[optB88-vdW] CdTe, (110)-cut slab, roughly 14 Å in thickness, outermost Te sites occupied by Se: calculated electronic band gap = 0.96 eV
[optB88-vdW] InSbSeTe2, neutral V_{Te} (next to 3 Sb) in a sheet, 35-atom cell, μ_i = μ_i(pure element) (remark: doubtful: it includes the strain energy of another functional's geometry): energy of formation = 1.20 eV
[DFT-PBEsol] Pb4Se2SnTe3 [Cm, no. 8], neutral V_{Pb} (site 2 of 4), 30-atom cell, μ_i = μ_i(pure element): energy of formation = 1.77 eV
[DFT (LDA)] ordered In0.5Ga0.5N [P3m1, no. 156], neutral V_{N} (site 2 of 6), 36-atom cell, μ_i = μ_i(pure element) (remark: doubtful: it includes the strain energy of another functional's geometry): energy of formation = 2.44 eV